amorphous InGaZnO4 of low density (4.75 g/cm³), Ga atom (bonded to 4 O; 3.81 Å from the defect) at interstitial H (charge -1; as H on metal; nearest metals Ga at 1.6 Å, In at 2.9 Å, Zn at 2.9 Å, In at 3.1 Å and Zn at 3.1 Å); r2SCAN (remark: such values missed their lab check; a learned potential made the glass; the structure isn't a minimum in HSE06; usually not the lowest form at this charge; includes a lasting rearrangement of the glass); ⁷¹Ga quadrupole coupling constant (C_Q): -17.3 MHz; asymmetry parameter of the nuclear quadrupole interaction: 0.88
glassy Ga<sub>2</sub>O<sub>3</sub>, Ga atom (bonded to 5 O at 1.90 to 2.01 Å) (the higher in coupling of 2 such), non-defective cell, melt-quench realization 4; LAK on r²SCAN geometries (remark: such values missed their lab check; a learned potential made the glass); ⁷¹Ga quadrupole coupling constant (C_Q): 24.5 MHz
gallium zinc oxide (amorphous, 1 Ga per 1 Zn), Ga atom (bonded to 5 O; 2.36 Å from the defect) at interstitial H (charge -1; as a hydroxyl; nearest metals Ga at 2.4 Å, Zn at 2.4 Å, Zn at 2.7 Å, Zn at 3.1 Å and Zn at 3.2 Å); HSE06 on r²SCAN geometries (remark: such values missed their lab check; a learned potential made the glass; metals trap two of the electrons, and in HSE06 such forms are almost never as stable as charge +1; includes a lasting rearrangement of the glass); ⁷¹Ga quadrupole coupling constant (C_Q): -16.4 MHz
amorphous In-Ga oxide (In:Ga = 1:1), Ga atom (bonded to 5 O; 3.84 Å from the defect) at an O vacancy (charge +2; the missing O was bonded to 3 In and 1 Ga; nearest metals In at 2.2 Å, Ga at 2.3 Å, In at 2.5 Å, In at 2.6 Å and Ga at 3.8 Å); LAK on r²SCAN geometries (remark: such values missed their lab check; a learned potential made the glass); ⁷¹Ga quadrupole coupling constant (C_Q): 22.8 MHz
indium gallium oxide (amorphous, 1 In per 5 Ga), Ga atom (bonded to 5 O; 2.39 Å from the defect) at an O vacancy holding two H (charge +2; as one H on metal and a hydroxyl; the missing O was bonded to 1 In and 3 Ga; nearest metals Ga at 1.9 Å, Ga at 2.2 Å, Ga at 2.3 Å, In at 2.5 Å and Ga at 3.6 Å); LAK on r²SCAN geometries (remark: such values missed their lab check; a learned potential made the glass); ⁷¹Ga quadrupole coupling constant (C_Q): -30.0 MHz
amorphous In-Ga oxide (In:Ga = 3:1), Ga atom (bonded to 5 O at 1.81 to 2.12 Å), defect-free, quenched sample 1; LAK on r²SCAN geometries (remark: such values missed their lab check; a learned potential made the glass; the sign means little, as η is near 1); ⁷¹Ga quadrupole coupling constant (C_Q): -19.6 MHz
amorphous oxide with a metal composition of In:Ga:Zn = 1:3:2, Ga atom (bonded to 4 O; 3.73 Å from the defect) at interstitial H (charge +1; as a hydroxyl; nearest metals Zn at 2.4 Å, In at 2.4 Å, Zn at 2.5 Å, Zn at 2.7 Å and Zn at 2.7 Å); HSE06 on r²SCAN geometries (remark: such values missed their lab check; a learned potential made the glass); ⁷¹Ga quadrupole coupling constant (C_Q): 12.9 MHz
amorphous In-Ga-Zn oxide (In:Ga:Zn = 1:3:6), Ga atom (bonded to 4 O at 1.84 to 1.91 Å) (the lower in coupling of 2 such), defect-free, quenched sample 3; LAK on r²SCAN geometries (remark: such values missed their lab check; a learned potential made the glass); ⁷¹Ga quadrupole coupling constant (C_Q): -4.9 MHz